Computed values

an unsupported ($\bar{1}$11) nanosheet comprising 6 cationic layers of m-HfO$_{2}$ (P21/c) (with 2 H2O taken up on each face, doped with 1 Ti for Hf per 44 Å² cell, dopants in the middle layers) was studied in LDA on r2SCAN+rVV10 geometries (remark: not checked against measurements), where its solution energy (taking up rutile TiO2 and giving off monoclinic HfO2) equals 0.338 eV per Ti.